Computed values

According to r2SCAN+rVV10, LaAgSeS (R-3m, no. 166) has an occupied Se 4p band centre relative to the VBM of -2.28 eV, an electron occupation of the 3p subshell per sulfur atom of 4.7 and an occupied S 3p band centre relative to the VBM of -1.96 eV.

According to r2SCAN+rVV10, Rb2BiHBr6 (Cm, no. 8) has an occupied H 1s band centre relative to the VBM of -5.51 eV, an electron occupation of the 4p subshell per bromine atom of 5.5 and an occupied Br 4p band centre relative to the VBM of -1.49 eV.

According to r2SCAN+rVV10, ReTe2Cl12 (P-1, no. 2) has an occupied Cl 3p band centre relative to the VBM of -2.95 eV.

At the r2SCAN+rVV10 level, Ba3CaBi6Se13 (P2_1/m, no. 11) shows an occupied Se 4p band centre relative to the VBM of -2.08 eV.

According to r2SCAN+rVV10, K3BiS3 (P2_13, no. 198) has an occupied S 3p band centre relative to the VBM of -0.92 eV.

According to r2SCAN+rVV10, Cs3GeAsSe5 (P2_1/c, no. 14) has an occupied As 4s band centre relative to the VBM of -10.27 eV, an electron occupation of the 4p subshell per arsenic atom of 2.9, an electron occupation of the 4p subshell per selenium atom of 4.7 and an occupied Se 4p band centre relative to the VBM of -1.48 eV.

At the r2SCAN+rVV10 level, Rb2PbI2Br2 (I4/mmm, no. 139) shows an occupied I 5p band centre relative to the VBM of -1.22 eV, an electron occupation of the 4p subshell per bromine atom of 5.5 and an occupied Br 4p band centre relative to the VBM of -2.64 eV.

At the r2SCAN+rVV10 level, K2Mg3SiAs4 (C222, no. 21) shows an occupied As 4p band centre relative to the VBM of -1.97 eV.

At the r2SCAN+rVV10 level, TlAg2ICl2 (P2_1/m, no. 11) shows an occupied I 5p band centre relative to the VBM of -2.01 eV, an electron occupation of the 3p subshell per chlorine atom of 5.5 and an occupied Cl 3p band centre relative to the VBM of -2.13 eV.

According to r2SCAN, enargite Cu3AsS4 has an occupied S 3p band centre relative to the VBM of -4.54 eV.

At the r2SCAN+rVV10 level, Rb2SrGeCl6 (P21/c) shows an occupied Cl 3p band centre relative to the VBM of -2.09 eV.

According to r2SCAN+U, CsZnPuCl6 (P312, no. 149) has an occupied Pu 5f band centre relative to the VBM of -0.57 eV, an electron occupation of the 3p subshell per chlorine atom of 5.5 and an occupied Cl 3p band centre relative to the VBM of -2.72 eV.

At the r2SCAN+rVV10 level, BaSb2Te4 (Cmcm, no. 63) shows an occupied Te 5s band centre relative to the VBM of -10.75 eV, an electron occupation of the 5p subshell per tellurium atom of 4.6 and an occupied Te 5p band centre relative to the VBM of -2.15 eV.

According to r2SCAN+rVV10, YAg5Te4 (Immm, no. 71) has an occupied Te 5p band centre relative to the VBM of -3.28 eV.

According to r2SCAN+rVV10, Cs2Mg3SnAs4 (Cm, no. 8) has an occupied As 4s band centre relative to the VBM of -9.97 eV, an electron occupation of the 4p subshell per arsenic atom of 4.5 and an occupied As 4p band centre relative to the VBM of -1.72 eV.

At the r2SCAN level, FeU2S5 (C2/c, no. 15) shows an occupied S 3p band centre relative to the VBM of -3.14 eV.